{"compound": "AlN(10-10), with one OH on each top Al and one H on each top N, after replacing 6.5 OH per nm² by Cl", "system": "removal of one surface atom as AlCl3(g), 0.93 nm² supercell", "method": "RPBE//r²SCAN+rVV10", "remark": "not checked against measurements; an upper bound; the starting surface has a lower form", "removal energy (at the easiest site found, with any ligands taken from the surface) [eV]": 4.22}
{"compound": "gas-phase oxygen transfer RhCp + N2O → RhOCp + N2", "method": "CCSD(T)//ωB97X-D3(BJ)", "remark": "the same calculation in ωB97M-V missed its lab check on activation energies; its basis overbinds saddles with such heavy atoms, so the barrier is probably too low", "activation enthalpy at 298 K (from separated reactants, triplet path) [kJ/mol]": -55.5}
{"compound": "alpha-Al2O3", "space_group": "R-3c", "system": "interstitial C, net spin 0 μB at charge 0 and 1 μB at charge -1", "method": "HSE06", "remark": "a lower electronic state was found; such energies were too low in their lab check", "vertical emission energy if radiative (electron capture at charge 0) [eV]": 1.49, "vertical photoionization energy (electron release from charge -1) [eV]": 5.01, "vertical emission energy if radiative (hole capture at charge -1) [eV]": 3.11, "vertical photoionization energy (hole release from charge 0) [eV]": 6.62}
{"compound": "amorphous In-Ga-Zn oxide (In:Ga:Zn = 3:1:1)", "system": "Ga atom (bonded to 5 O; 3.91 Å from the defect) at an O vacancy holding one H (charge +1; as H on metal; the missing O was bonded to 2 In and 1 Zn; nearest metals In at 1.8 Å, Zn at 1.9 Å, In at 2.1 Å, In at 3.3 Å and Zn at 3.4 Å)", "method": "r2SCAN", "remark": "not checked against measurements; a learned potential made the glass; includes a lasting rearrangement of the glass; without the cell's charged background, about 0.2 eV higher per unit of positive charge; with the core hole its sign may differ", "initial-state Ga 1s binding-energy shift (relative to its element's mean in the defect-free film) [eV]": -0.06, "initial-state Ga 1s binding-energy shift (relative to the same atom without the defect) [eV]": -0.07}
{"compound": "Si-substituted Mo(110) (one host atom replaced in the top layer)", "method": "BEEF-vdW on rescaled rev-vdW-DF2 geometries", "remark": "the same calculation in rev-vdW-DF2 missed its lab check on pure metals", "substitution energy (Si taken from solid Si, Mo returned to solid Mo) [eV]": -1.51, "segregation energy (from the like site 4.4 Å deep, negative if this site is favored) [eV]": -1.05}
{"compound": "O interstitial in amorphous In-Ga-O (In:Ga = 1:5)", "system": "peroxo species when q = 0, r(O–Ga) = 1.93, 2.01 Å and, for the partner atom, r(O′–Ga) = 1.94, 2.18 Å", "method": "HISS", "remark": "a learned potential made the glass; not checked against measurements, and a related check on crystals missed; a single hole may be bound too weakly; one site in one model", "effective correlation energy U [eV]": -0.94}
{"compound": "tetragonal (P42/nmc) phase of HfO2 doped with Sc on 6.25% of cation sites, with 1.56% of the O sites vacant for charge compensation", "system": "coherent with the (111) plane of the polar phase at -3% biaxial strain, in its own most stable orientation, one SQS supercell (Hf30Sc2O63)", "method": "r2SCAN", "remark": "not checked against measurements; the tetragonal cell is distorted, and is tetragonal only on average", "computed band gap (counting any defect levels) [eV]": 4.38}
{"compound": "wurtzite ZnO", "system": "Au substituting for Zn, charge 0, spin 1/2, about Cs symmetry, nucleus: Zn with 4 O at 1.95 to 2.02 Å, 2.97 Å from the atom with the most spin, mean of 2 alike", "method": "PBEsol on HSE06 geometries", "quadrupole coupling eQVzz/h of ⁶⁷Zn [MHz]": 9.74, "net spin on the atom (in its Voronoi cell) [electrons]": 0.011}